DFT results

* amorphous SiO2 with 4.1 OH/nm², reaction O-H* + Hf(NEtMe)4 → O-Hf(NEtMe)3* + HNEtMe (Hf(NEtMe)4 = tetrakis(ethylmethylamido)hafnium) at a full inhibitor layer of bis(dimethylamino)dimethylsilane (bound by SiMe2(NMe2)2 + H* → SiC4H12N* + C2H7N; 2.1 per nm²), 10 Pa gas pressure, 1.45 nm² cell: transition-state theory on ωB97M-V//r2SCAN+rVV10 (remark: not checked against measurements; from a constrained structure, not a true saddle; one patch of a glass that a learned potential made; the slab has a lower form; with estimated vibrations) Arrhenius E_a of the reaction from the adsorbed state at 250 °C 0.68 eV, base-10 logarithm of the unimolecular rate constant from the adsorbed state in s⁻¹ at 250 °C 2.1, log10 of the reverse rate constant in s⁻¹ at 250 °C 0.1, log10 of the reaction probability per surface collision at 250 °C -10.8
* amorphous Al2O3 with 7.2 OH per nm², reaction O-H* + MoCl5 → O-MoCl4* + HCl at a full inhibitor layer of (dimethylamino)trimethylsilane (bound by SiMe3(NMe2) + H* → SiC3H9* + C2H7N; 2.7 per nm²), 1.11 nm² cell, gas at 10 Pa: transition-state theory on optB88-vdW//r2SCAN+rVV10 (remark: not checked against measurements; one patch of a glass that a learned potential made; the slab has a lower form; with estimated vibrations) Arrhenius E_a of the reaction from the adsorbed state at 400 °C 1.12 eV, base-10 logarithm of the unimolecular rate constant from the adsorbed state in s⁻¹ at 400 °C 3.3, log10 of the reverse rate constant in s⁻¹ at 400 °C 12.5, log10 of the reaction probability per surface collision at 400 °C -7.7
* amorphous Si3N4 with 4.3 NH2 and 4.3 NH per nm², reaction C5H7O2* + H2 → Hacac + H* at a full inhibitor layer of acetylacetone (enol) (bound by Hacac + NH2* → C5H7O2* + NH3; 3.4 per nm²), 1.16 nm² cell, gas at 10 Pa: transition-state theory on r2SCAN+rVV10 (remark: this method missed its lab check on layers' densities and losses; a higher saddle may lie on the way; its edge-sharing tetrahedra may be unusually reactive; one patch of a glass that a learned potential made; the slab has a lower form) Arrhenius E_a of the reaction from the adsorbed state at 250 °C 1.99 eV, log10 of the pre-exponential factor for the reaction from the adsorbed state in s⁻¹ at 250 °C 10.5, base-10 logarithm of the unimolecular rate constant from the adsorbed state in s⁻¹ at 250 °C -8.7, log10 of the reverse rate constant in s⁻¹ at 250 °C -4.4, log10 of the reaction probability per surface collision at 250 °C -21.7
* clean ruthenium (0001) surface, reaction C2H5S* + H2 → EtSH + H* at a full inhibitor layer of ethanethiol (bound by EtSH → C2H5S* + ½ H2; 6.3 per nm²), 10 Pa gas pressure, 1.57 nm² cell: transition-state theory on r2SCAN+rVV10 (remark: this method missed its lab check on layers' densities and losses; a lower path may exist) Arrhenius E_a of the reaction from the adsorbed state at 250 °C 0.77 eV, log10 of the pre-exponential factor for the reaction from the adsorbed state in s⁻¹ at 250 °C 9.9, base-10 logarithm of the unimolecular rate constant from the adsorbed state in s⁻¹ at 250 °C 2.4, log10 of the reverse rate constant in s⁻¹ at 250 °C 8.8, log10 of the reaction probability per surface collision at 250 °C -9.4
* native copper oxide modeled as Cu2O(100) with 5.6 bridging OH nm⁻², reaction C5H7O2* + H2O → Hacac + OH* at a full inhibitor layer of acetylacetone (enol) (bound by Hacac + OH* → C5H7O2* + H2O; 2.8 per nm²), 10 Pa gas pressure, 1.43 nm² cell: transition-state theory on rev-vdW-DF2//r2SCAN+rVV10 (remark: r2SCAN+rVV10 missed its lab check on layers' densities and losses; a higher saddle may lie on the way; the saddle covers only part of the step; the top comes before the co-reactant splits) Arrhenius E_a of the reaction from the adsorbed state at 250 °C 0.87 eV, base-10 logarithm of the unimolecular rate constant from the adsorbed state in s⁻¹ at 250 °C 4.1, log10 of the reverse rate constant in s⁻¹ at 250 °C 4.0, log10 of the reaction probability per surface collision at 250 °C -9.0
* amorphous HfO2 with 6.7 OH/nm², reaction [C4H9S]* + HfCp2Cl2 → Cl* + [C4H9S]Hf(C5H5)2Cl (HfCp2Cl2 = dichlorobis(cyclopentadienyl)hafnium) at a full inhibitor layer of butanethiol (bound by BuSH + OH* → C4H9S* + H2O; 3.3 per nm²), 10 Pa gas pressure, 1.19 nm² cell: transition-state theory on HSE06-D3(BJ)//r2SCAN+rVV10 (remark: not checked against measurements; an unconfirmed saddle; one patch of a glass that a learned potential made; with estimated vibrations) Arrhenius E_a of the reaction from the adsorbed state at 250 °C 0.81 eV, base-10 logarithm of the unimolecular rate constant from the adsorbed state in s⁻¹ at 250 °C 3.6, log10 of the reverse rate constant in s⁻¹ at 250 °C 9.0, log10 of the reaction probability per surface collision at 250 °C -6.9
* TiN(111) capped by 1 ML O in the next-layer N positions, with one in three O bearing H, reaction O-H* + MoOF4 → O-MoOF3* + HF, 10 Pa gas pressure, 0.93 nm² cell: transition-state theory on rev-vdW-DF2//r2SCAN+rVV10 (remark: this method missed its lab check on sticking probabilities; crowded by its periodic images; the adsorbed molecule is an ion; with estimated vibrations) Arrhenius E_a of the reaction from the adsorbed state at 250 °C 0.29 eV, base-10 logarithm of the unimolecular rate constant from the adsorbed state in s⁻¹ at 250 °C 9.6
* wurtzite-structure (B4) CoO(0001) with 5.7 bridging OH per nm², standing in for the native oxide of cobalt, reaction [C2H3O2]* + Ru(tmm)(CO)3 → [C2H3O2]Ru(tmm)(CO)2* + CO (Ru(tmm)(CO)3 = tricarbonyl(trimethylenemethane)ruthenium) at a full inhibitor layer of acetic acid (bound by AcOH + OH* → C2H3O2* + H2O; 5.7 per nm²), 10 Pa gas pressure, 1.40 nm² cell: transition-state theory on rev-vdW-DF2//r2SCAN+rVV10 (remark: not checked against measurements; an unconfirmed saddle; this method nearly closes the oxide's gap; with estimated vibrations) Arrhenius E_a of the reaction from the adsorbed state at 250 °C 2.15 eV, base-10 logarithm of the unimolecular rate constant from the adsorbed state in s⁻¹ at 250 °C -7.7, log10 of the reverse rate constant in s⁻¹ at 250 °C 8.8, log10 of the reaction probability per surface collision at 250 °C -22.9
* bare Cu(111), reaction HfCp(NMe2)3 → C11H22HfN3* + H* (by C-H scission; HfCp(NMe2)3 = (cyclopentadienyl)tris(dimethylamido)hafnium) at a full inhibitor layer of butanethiol (bound by BuSH → C4H9S* + ½ H2; 6.1 per nm²), less one molecule per cell,, 1.48 nm² cell, gas at 10 Pa: transition-state theory on r2SCAN+rVV10 (remark: not checked against measurements; a surface atom is drawn up, over an unknown barrier; an unconfirmed saddle; with estimated vibrations) Arrhenius E_a of the reaction from the adsorbed state at 250 °C 2.71 eV, log10 of the pre-exponential factor for the reaction from the adsorbed state in s⁻¹ at 250 °C 12.7, base-10 logarithm of the unimolecular rate constant from the adsorbed state in s⁻¹ at 250 °C -13.4, log10 of the reaction probability per surface collision at 250 °C -26.2
* bare Mo(110), reaction MoCp2H2 → MoH(C5H5)2* + H* (MoCp2H2 = bis(cyclopentadienyl)dihydridomolybdenum) at a full inhibitor layer of butanethiol (bound by BuSH → C4H9S* + ½ H2; 5.9 per nm²), 1.54 nm² cell, gas at 10 Pa: transition-state theory on optB88-vdW//r2SCAN+rVV10 (remark: not checked against measurements; from a constrained structure, not a true saddle; the inhibitors move aside, over an unknown barrier; the top may be a constrained point on the way into the layer; with estimated vibrations) Arrhenius E_a of the reaction from the adsorbed state at 250 °C 3.95 eV, base-10 logarithm of the unimolecular rate constant from the adsorbed state in s⁻¹ at 250 °C -26.0, log10 of the reaction probability per surface collision at 250 °C -39.0
* AlN(0001) with three NH2 and one NH3 per four surface Al atoms, reaction N-H* + Hf(OtBu)4 → N-Hf(OtBu)3* + tBuOH (Hf(OtBu)4 = tetrakis(tert-butoxo)hafnium), 10 Pa gas pressure, 1.00 nm² cell: transition-state theory on r2SCAN+rVV10 (remark: this method missed its lab check on sticking probabilities; crowded by its periodic images; the polar slab has an unscreened field) Arrhenius E_a of the reaction from the adsorbed state at 250 °C 1.04 eV, log10 of the pre-exponential factor for the reaction from the adsorbed state in s⁻¹ at 250 °C 8.1, base-10 logarithm of the unimolecular rate constant from the adsorbed state in s⁻¹ at 250 °C -1.9, log10 of the reaction probability per surface collision at 250 °C -11.3
* clean tungsten (110) surface, reaction Hf(MeCp)2Me(OMe) → C14H19HfO* + H* (by C-H scission; Hf(MeCp)2Me(OMe) = methoxo(methyl)bis(methylcyclopentadienyl)hafnium) at a full inhibitor layer of 3-hexyne (bound by hexyne → C6H9* + ½ H2; 3.4 per nm²), less one molecule per cell,, 10 Pa gas pressure, 1.48 nm² cell: transition-state theory on r2SCAN+rVV10 (remark: not checked against measurements; an unconfirmed saddle; with estimated vibrations) Arrhenius E_a of the reaction from the adsorbed state at 250 °C 0.82 eV, log10 of the pre-exponential factor for the reaction from the adsorbed state in s⁻¹ at 250 °C 10.7, base-10 logarithm of the unimolecular rate constant from the adsorbed state in s⁻¹ at 250 °C 2.8, log10 of the reverse rate constant in s⁻¹ at 250 °C 2.4, log10 of the reaction probability per surface collision at 250 °C -7.7